Calculated properties

LiSc2HfO2N2 in Pmmm | DFT (r2SCAN) | width of the clear window above the lowest plasmon 0.61 eV | width of the hyperbolic range of photon energy 0.15 eV | chroma C* 33 | lightness L* 48 | redness a* 28 | yellowness b* 18
MgSn6O12 in R-3 | DFT (r2SCAN) | width of the clear window above the lowest plasmon 2.84 eV | width of the hyperbolic range of photon energy 0.01 eV | chroma C* 18 | lightness L* 21 | redness a* 9 | yellowness b* -16
Cu5S2Cl3 in C2 | DFT (r2SCAN) | width of the clear window above the lowest plasmon 0.29 eV | width of the hyperbolic range of photon energy 0.00 eV | chroma C* 17 | lightness L* 37 | redness a* -6 | yellowness b* 16
Ag2WMoO6 in Fm-3m | DFT (r2SCAN) | width of the clear window above the lowest plasmon 0.00 eV | width of the hyperbolic range of photon energy 0.00 eV | chroma C* 29 | lightness L* 38 | redness a* 25 | yellowness b* -15
DyMg2S3 in P-3m1 | r2SCAN+rVV10 | width of the clear window above the lowest plasmon 0.21 eV | width of the hyperbolic range of photon energy 1.08 eV | chroma C* 10 | lightness L* 43 | redness a* 10 | yellowness b* -3
Al3Se4 in R-3m | r2SCAN+rVV10 | width of the clear window above the lowest plasmon 1.31 eV | width of the hyperbolic range of photon energy 0.89 eV | chroma C* 17 | lightness L* 46 | redness a* 0.00 | yellowness b* -17
LaNb3O8 in Amm2 | DFT (r2SCAN) | width of the clear window above the lowest plasmon 2.00 eV | width of the hyperbolic range of photon energy 1.73 eV | chroma C* 19 | lightness L* 50 | redness a* 17 | yellowness b* 8
NaSc2S3 in P-3m1 | r2SCAN+rVV10 | width of the clear window above the lowest plasmon 0.00 eV | width of the hyperbolic range of photon energy 0.79 eV | chroma C* 23 | lightness L* 39 | redness a* 6 | yellowness b* -23
Ba13O12 in Immm | DFT (r2SCAN) | width of the clear window above the lowest plasmon 0.16 eV | width of the hyperbolic range of photon energy 0.21 eV | chroma C* 9 | lightness L* 36 | redness a* 2 | yellowness b* -8
half-Heusler MnPtSn | DFT (r2SCAN) | width of the clear window above the lowest plasmon 0.00 eV | width of the hyperbolic range of photon energy 0.00 eV | chroma C* 13 | lightness L* 63 | redness a* -6 | yellowness b* -11
Cu3ZnTe4 in I-42m | r2SCAN+rVV10 | width of the clear window above the lowest plasmon 0.36 eV | width of the hyperbolic range of photon energy 0.00 eV | chroma C* 67 | lightness L* 63 | redness a* 42 | yellowness b* 52
Mg2SiB6 in P6/mmm | DFT (r2SCAN) | width of the clear window above the lowest plasmon 0.00 eV | width of the hyperbolic range of photon energy 0.19 eV | chroma C* 3 | lightness L* 77 | redness a* -2 | yellowness b* -2
Rb2LiCu5Se6 in P-4m2 | DFT (r2SCAN) | width of the clear window above the lowest plasmon 0.00 eV | width of the hyperbolic range of photon energy 0.00 eV | chroma C* 29 | lightness L* 37 | redness a* 29 | yellowness b* 1
Li3MgHf12N16 in Amm2 | DFT (r2SCAN) | width of the clear window above the lowest plasmon 0.21 eV | width of the hyperbolic range of photon energy 0.52 eV | chroma C* 46 | lightness L* 54 | redness a* 42 | yellowness b* 17
m-tantalum trisulfide | DFT (r2SCAN) | width of the clear window above the lowest plasmon 0.17 eV | width of the hyperbolic range of photon energy 0.40 eV | chroma C* 6 | lightness L* 69 | redness a* -5 | yellowness b* 4
Ca2Sc6S9 in P-31m | r2SCAN+rVV10 | width of the clear window above the lowest plasmon 0.00 eV | width of the hyperbolic range of photon energy 0.69 eV | chroma C* 28 | lightness L* 43 | redness a* 28 | yellowness b* -4
Sc4SbSeBr4 in P2/c | DFT (r2SCAN) | width of the clear window above the lowest plasmon 0.00 eV | width of the hyperbolic range of photon energy 0.71 eV | chroma C* 7 | lightness L* 42 | redness a* 4 | yellowness b* -5
CuZnS2 in P3m1 | DFT (r2SCAN) | width of the clear window above the lowest plasmon 0.15 eV | width of the hyperbolic range of photon energy 0.05 eV | chroma C* 20 | lightness L* 30 | redness a* 18 | yellowness b* -9
LuNi2O4 in Fd-3m | DFT (r2SCAN) | width of the clear window above the lowest plasmon 0.33 eV | width of the hyperbolic range of photon energy 0.00 eV | chroma C* 5 | lightness L* 46 | redness a* -3 | yellowness b* -4
Mg4Cu4InSn3 in P-43m | DFT (r2SCAN) | width of the clear window above the lowest plasmon 0.00 eV | width of the hyperbolic range of photon energy 0.00 eV | chroma C* 54 | lightness L* 63 | redness a* 50 | yellowness b* -20
CuSn2S4 in Fd-3m | r2SCAN+rVV10 | width of the clear window above the lowest plasmon 0.29 eV | width of the hyperbolic range of photon energy 0.00 eV | chroma C* 3 | lightness L* 60 | redness a* 2 | yellowness b* -1
Mg13Ti5O12N6 in C2/m | DFT (r2SCAN) | width of the clear window above the lowest plasmon 0.83 eV | width of the hyperbolic range of photon energy 1.13 eV | chroma C* 25 | lightness L* 50 | redness a* -5 | yellowness b* 25
Li3MgHf8Zr4N16 in P4/mmm | DFT (r2SCAN) | width of the clear window above the lowest plasmon 0.41 eV | width of the hyperbolic range of photon energy 0.36 eV | chroma C* 35 | lightness L* 47 | redness a* 32 | yellowness b* -12
Mg6Ti2TaO5N4 in P-3m1 | DFT (r2SCAN) | width of the clear window above the lowest plasmon 0.00 eV | width of the hyperbolic range of photon energy 0.69 eV | chroma C* 46 | lightness L* 62 | redness a* 24 | yellowness b* 39